Task: estimate the HSE result for ThLa2O4I2 (I4/mmm).
Answer: calculated band gap E_g 4.80 eV